{"compound": "Hf3TiS5Se3", "space_group": "P3m1", "method": "rVV10", "lattice parameter a [Å]": 3.667, "c [Å]": 23.81, "ρ_calc [g cm⁻³]": 5.872, "mean nearest-neighbour distance [Å]": 2.573}
{"compound": "rock-salt AgCl", "space_group": "Fm-3m", "system": "+0.8% biaxial strain in the (111) plane", "method": "PBEsol", "lattice parameter a [Å]": 5.449, "ρ_calc [g cm⁻³]": 5.885, "mean nearest-neighbour distance [Å]": 2.725, "minimum first-shell distance around Ag [Å]": 2.725, "longest Ag bond length in the first coordination shell [Å]": 2.725, "lattice strain Δd/d_0 of the (111) planes [%]": -1.372, "measured": "unstrained AgCl (Fm-3m): a = 5.55 Å (298 K); unstrained AgCl (rock salt, Fm-3m): density = 5.589 g/cm³ (293 K, X-ray)"}
{"compound": "PbMgS2", "space_group": "R3m, rhombohedral", "system": "at a pressure of 1.5 GPa", "method": "rev-vdW-DF2", "lattice parameter a [Å]": 4.032, "c [Å]": 23.16, "ρ_calc [g cm⁻³]": 4.516, "mean nearest-neighbour distance [Å]": 2.522, "minimum first-shell distance around Pb [Å]": 2.742, "longest Pb bond length in the first coordination shell [Å]": 2.742}
{"compound": "Mo2S3Te", "space_group": "P3m1, trigonal", "system": "under uniaxial strain of +4.5% in the [0001] direction", "method": "PBE+D3(BJ)", "lattice parameter a [Å]": 3.227, "c [Å]": 25.99, "ρ_calc [g cm⁻³]": 5.889, "mean nearest-neighbour distance [Å]": 2.461, "minimum first-shell distance around Mo [Å]": 2.398, "longest Mo bond length in the first coordination shell [Å]": 2.708}
{"compound": "ScAl3N4", "space_group": "Pm-3m, cubic", "method": "PBEsol", "lattice parameter a [Å]": 4.188, "ρ_calc [g cm⁻³]": 4.114, "mean nearest-neighbour distance [Å]": 2.094, "minimum first-shell distance around Al [Å]": 2.094, "longest Al bond length in the first coordination shell [Å]": 2.094}
{"compound": "CuCrNI", "space_group": "R3m, rhombohedral", "system": "at a pressure of 2 GPa", "method": "rev-vdW-DF2", "remark": "not the ground state", "lattice parameter a [Å]": 3.407, "c [Å]": 20.18, "ρ_calc [g cm⁻³]": 6.298, "mean nearest-neighbour distance [Å]": 2.116, "minimum first-shell distance around Cu [Å]": 1.905, "longest Cu bond length in the first coordination shell [Å]": 1.905}
{"compound": "In2AlBN4", "space_group": "P3m1, trigonal", "system": "at a pressure of 8 GPa", "method": "PBEsol", "lattice parameter a [Å]": 3.130, "c [Å]": 10.54, "ρ_calc [g cm⁻³]": 6.003, "mean nearest-neighbour distance [Å]": 1.805, "mean bond length between the In site and its 4 nearest neighbours [Å]": 2.065}
{"compound": "SnBeTe2", "space_group": "R-3m, rhombohedral", "system": "at a pressure of 3 GPa", "method": "PBEsol", "lattice parameter a [Å]": 3.941, "c [Å]": 20.70, "ρ_calc [g cm⁻³]": 6.850, "mean nearest-neighbour distance [Å]": 2.766, "mean bond length between the Be site and its 6 nearest neighbours [Å]": 2.664}
{"compound": "SnWO5", "space_group": "Pmma, orthorhombic", "system": "biaxially strained by -0.8% in the (001) plane", "method": "rev-vdW-DF2", "lattice parameter a [Å]": 3.842, "unit-cell edge length b [Å]": 3.692, "c [Å]": 14.69, "ρ_calc [g cm⁻³]": 6.099, "mean nearest-neighbour distance [Å]": 1.899, "minimum first-shell distance around O [Å]": 1.711}
{"compound": "GeSiO4", "space_group": "P21, monoclinic", "method": "PBE", "lattice parameter a [Å]": 5.079, "unit-cell edge length b [Å]": 5.115, "c [Å]": 7.145, "ρ_calc [g cm⁻³]": 2.947, "mean nearest-neighbour distance [Å]": 1.673, "β (conventional cell) [deg]": 90.27}
{"compound": "zinc arsenide", "space_group": "Ia-3, cubic", "method": "PBE", "lattice parameter a [Å]": 11.93, "ρ_calc [g cm⁻³]": 5.417, "mean nearest-neighbour distance [Å]": 2.484, "minimum first-shell distance around As [Å]": 2.474, "longest As bond length in the first coordination shell [Å]": 2.576, "measured": "Zn3As2 (phase not stated): density = 5.528 g/cm³ (298 K)"}
{"compound": "α-gallium nitride", "system": "biaxially strained by -1.5% in the (0001) plane", "method": "PBE", "lattice parameter a [Å]": 3.170, "c [Å]": 5.279, "ρ_calc [g cm⁻³]": 6.053, "mean nearest-neighbour distance [Å]": 1.949, "minimum first-shell distance around Ga [Å]": 1.949, "longest Ga bond length in the first coordination shell [Å]": 1.970, "measured": "unstrained GaN (P63mc): a = 3.189, c = 5.186 Å (300 K), density = 6.15 g/cm³ (298 K)"}
{"compound": "Zr3Cu4Ge2", "space_group": "P-62m, hexagonal", "system": "under uniaxial strain of +2% in the [1-100] direction", "method": "PBEsol", "lattice parameter a [Å]": 6.458, "c [Å]": 3.940, "ρ_calc [g cm⁻³]": 7.943, "mean nearest-neighbour distance [Å]": 2.526, "minimum first-shell distance around Ge [Å]": 2.476, "longest Ge bond length in the first coordination shell [Å]": 2.777}
{"compound": "RuNiSi4", "space_group": "R-3m, rhombohedral", "system": "at a pressure of 2.5 GPa", "method": "PBEsol", "lattice parameter a [Å]": 3.840, "c [Å]": 19.32, "ρ_calc [g cm⁻³]": 5.496, "mean nearest-neighbour distance [Å]": 2.339}
{"compound": "Ga2PAs", "space_group": "Cm, monoclinic", "system": "under uniaxial strain of +0.8% in the [001] direction", "method": "PBEsol", "lattice parameter a [Å]": 14.53, "unit-cell edge length b [Å]": 3.906, "c [Å]": 9.414, "ρ_calc [g cm⁻³]": 4.761, "mean nearest-neighbour distance [Å]": 2.381, "minimum first-shell distance around Ga [Å]": 2.346}
{"compound": "MgPbGe2N4", "space_group": "Cm, monoclinic", "system": "at a pressure of 4 GPa", "method": "PBE", "lattice parameter a [Å]": 9.099, "unit-cell edge length b [Å]": 5.603, "c [Å]": 5.204, "ρ_calc [g cm⁻³]": 6.521, "mean nearest-neighbour distance [Å]": 1.928, "minimum first-shell distance around N [Å]": 1.823}
{"compound": "Bi4Sb2Te9", "system": "2D sheet", "method": "PBEsol", "lattice parameter a [Å]": 4.306, "unit-cell edge length b [Å]": 22.43, "mean nearest-neighbour distance [Å]": 3.037, "distance between the outermost atomic planes [Å]": 7.555}
{"compound": "La2YLuO6", "space_group": "P3m1, trigonal", "system": "under uniaxial strain of +1% in the [11-20] direction", "method": "PBE", "lattice parameter a [Å]": 3.780, "c [Å]": 11.93, "ρ_calc [g cm⁻³]": 7.107, "mean nearest-neighbour distance [Å]": 2.326, "minimum first-shell distance around La [Å]": 2.303, "longest La bond length in the first coordination shell [Å]": 2.752}
{"compound": "NaBiF2Br2", "space_group": "P4mm, tetragonal", "method": "PBE", "lattice parameter a [Å]": 4.102, "c [Å]": 7.198, "ρ_calc [g cm⁻³]": 5.892, "mean nearest-neighbour distance [Å]": 2.671}
{"compound": "CrFeB2", "space_group": "I41md, tetragonal", "system": "under uniaxial strain of +2% in the [110] direction", "method": "PBE", "lattice parameter a [Å]": 2.957, "c [Å]": 15.27, "ρ_calc [g cm⁻³]": 6.443, "mean nearest-neighbour distance [Å]": 1.975, "minimum first-shell distance around Fe [Å]": 2.144, "longest Fe bond length in the first coordination shell [Å]": 2.214}
{"compound": "Ga6N5P", "space_group": "Cm, monoclinic", "method": "PBEsol", "lattice parameter a [Å]": 17.18, "unit-cell edge length b [Å]": 3.280, "c [Å]": 5.371, "ρ_calc [g cm⁻³]": 5.701, "mean nearest-neighbour distance [Å]": 1.977, "β (conventional cell) [deg]": 90.32}
{"compound": "trigonal Te", "space_group": "P3121", "system": "-0.75% biaxial strain in the (11-20) plane", "method": "PBE+D3(BJ)", "lattice parameter a [Å]": 4.288, "c [Å]": 5.916, "ρ_calc [g cm⁻³]": 6.703, "mean nearest-neighbour distance [Å]": 2.929, "minimum first-shell distance around Te [Å]": 2.929, "longest Te bond length in the first coordination shell [Å]": 2.931, "measured": "unstrained Te (hexagonal (trigonal symmetry), P3121): density = 6.24 g/cm³ (298 K); unstrained Te (selenium type, hexagonal, P3121): a = 4.457, c = 5.929 Å"}
{"compound": "LiMnF3", "space_group": "Pccn", "method": "PBE", "lattice parameter a [Å]": 5.003, "unit-cell edge length b [Å]": 8.838, "c [Å]": 10.71, "ρ_calc [g cm⁻³]": 3.335, "mean nearest-neighbour distance [Å]": 1.977, "shortest Mn nearest-neighbor distance [Å]": 2.106}
{"compound": "Ga2NAs", "space_group": "R3m", "system": "+1.5% uniaxial strain along [1-100]", "method": "PBE", "lattice parameter a [Å]": 3.671, "c [Å]": 18.24, "ρ_calc [g cm⁻³]": 5.403, "mean nearest-neighbour distance [Å]": 2.116, "minimum first-shell distance around Ga [Å]": 1.966, "longest Ga bond length in the first coordination shell [Å]": 2.207}